Simulation summary

formula & symmetry & case & method & remark & result \\
\hline
alpha-aluminum(III) oxide & - & $\mathrm{Ga_{Al}}$ defect, charge -1, spin 1/2, about C3 symmetry, nucleus: Al with 6 O at 1.85 to 1.99 Å, 4.92 Å from the atom with the most spin, mean of 3 alike & DFT-HSE06 & this charge is never the stable one; the isotropic part lacks core polarization & smallest-magnitude principal component of A(²⁷Al) 5.24 MHz; ²⁷Al principal hyperfine constant A$_{ii}$ (middle in magnitude) 5.26 MHz; principal ²⁷Al hyperfine coupling of largest magnitude 5.83 MHz \\
CCHCHCCCH$_2$CC(a) → CCHCHCCCHCC(a) + H(a) on the Ir(211) facet & - & - & rev-vdW-DF2 & - & C-H bond length in the transition state (breaking bond) 1.57 Å; imaginary frequency of the transition state (magnitude, rigid slab) 898 cm⁻¹; transition-state net Bader charge of the adsorbate -0.92 e; zero-point vibrational energy correction to the forward reaction barrier -0.19 eV \\
monoclinic zirconium(IV) oxide & P2$_1$/c, #14 & nearest-neighbor $\mathrm{H_{i}}$–$\mathrm{H_{i}}$ pair, charge +1, spin 1/2, about C1 symmetry, nucleus: Zr with 7 O at 2.13 to 2.25 Å and 1 H at 2.39 Å, with the most spin & DFT-HSE06 & hardly checked against measurements for such a metal; this charge is never the stable one; much of the isotropic part may be the PAW potential's error; the isotropic part is numerically unsure by about 3 MHz; the orbital term is left out, and may be large; the isotropic part lacks core polarization & isotropic ⁹¹Zr HFCC 63.0 MHz \\
hexagonal GaN (gallium mononitride) & P6$_3$mc, #186 & WZ, (11$\bar{2}$2)[$\bar{1}$$\bar{1}$23] shear loading, other σ$_{ij}$ = 0 & DFT-r2SCAN & on a coarse k-mesh that may miss the band edges & E$_g$ at the highest stress reached with r2SCAN 1.19 eV \\
PCl3 adsorbed on Si0.5Ge0.5(100)-(2×1), with one H on each dimer atom & - & coverage 0.82 per nm², intact & r²SCAN+rVV10 & not checked against measurements; one random arrangement of the alloy & adsorbate binding energy E$_b$ (more negative = stronger binding) -0.34 eV \\
electron-attachment-induced dissociation of gaseous VCl into V⁻ and a neutral chlorine atom & - & - & r²SCAN-D4//ωB97X-D3(BJ) & not checked against measurements & thermochemical threshold E$_{th}$(0 K) 4.03 eV \\
TiO$_2$ (anatase) (101) surface, clean before treatment, with O loss of 0.9 atoms/nm² compensated by 2 Br per lost O & - & reaction O(surface) + 2 HBr(g) → 2 Br(surface) + H2O(g), surface unit cell of 1.16 nm² & r²SCAN+rVV10 & not checked against measurements & mean differential reaction energy over the range from zero to this coverage -1.09 eV \\
aqueous cleavage of the Si-O bond of Si(OH)-O at a corner of the prism Si6O9, on the edge between its two triangles, whose other corners bear H (a cluster model of SiO2) by H3PO4 & - & 1 M etchant, 3 more waters treated explicitly, associative channel & ωB97M-V/SMD//B3LYP-D4 & this method missed its lab check; the change with temperature is unreliable & ΔG‡(80 °C, largest rise from reactants or any earlier minimum) 99.0 kJ/mol; log10(k$_{Eyring}$/s⁻¹) per bond at 80 °C with 1 mol/L etchant -1.8; ΔG‡(160 °C, largest rise from reactants or any earlier minimum) 116.8 kJ/mol; log10(k$_{Eyring}$/s⁻¹) per bond at 160 °C with 1 mol/L etchant -1.1 \\
α-cristobalite SiO$_2$ cut along the (101) plane and hydroxylated to 4.9 Q³ Si–OH groups per nm² & - & etch step (*O)3SiCl + HF(g) + H2O(g) → (*O)2SiClF + *OH + H2O(g) (HF breaking the Si-O back bond, with H2O as the proton's relay), 1.63 nm² supercell & HSE06-D3(BJ)//r²SCAN+rVV10 & - & calculated band gap of the thin slab before the reaction step, including surface states 7.70 eV; highest occupied orbital energy of the initial slab on the absolute vacuum scale -9.13 eV; vacuum-aligned LUMO level of the starting slab -1.43 eV; calculated thin-slab energy gap at the reaction saddle point, taking surface states into account 5.96 eV; calculated E$_g$ (thin slab with surface states, after the step, any gaseous product desorbed) 7.57 eV; top of the slab's occupied states relative to vacuum at the end of the step, with any evolved gas removed -8.98 eV \\
(100)-oriented HfF$_4$ surface & - & reaction Hf* + F* + Sn(acac)2(g) → Hf(acac)* + SnF(acac)(g) at a top Hf atom (originally bonded to 6 F), surface unit cell of 1.52 nm² & rev-vdW-DF2//r²SCAN+rVV10 & not checked against measurements & energy of reaction for ligand uptake -1.26 eV \\
hydrogenated amorphous silicon carbon nitride (SiCN:H) with 21 at.% H (model composition Si$_{46}$N$_{32}$C$_{26}$H$_{28}$) & - & reaction Si-C + H2O → Si-OH + H-C of one molecule with one Si-C bond, transition state for one representative 1.9 Å Si–C bond, attacked Si coordinated by 2 N and 2 C, leaving C by 2 H and 2 Si at 107°, 110° and 112° to that bond & r²SCAN+rVV10 & the glass is a bond-switching model & q$_{Bader}$(attacked Si) 2.98 e; Bader charge q(C) of the leaving atom -1.24 e; Bader charge of the oxygen from the molecule -1.45 e; q$_{Bader}$(transferred H) 0.62 e \\
reaction Al(EtCp)(CH3)* → Al(EtCp)* + CH3* on Al/Ni-terminated NiAl(110) & - & - & harmonic transition-state theory on r²SCAN+rVV10//rev-vdW-DF2 & the same calculation in rev-vdW-DF2 missed its lab check on barriers & log10(k$_1$/s⁻¹), forward step, T = 200 °C 9.1; log10(k$_1$/s⁻¹), forward step, T = 300 °C 9.6; log10(k$_1$/s⁻¹), forward step, T = 400 °C 9.9; log10(k$_{rev}$/s⁻¹) at 300 °C, per site at unit coverages 7.6 \\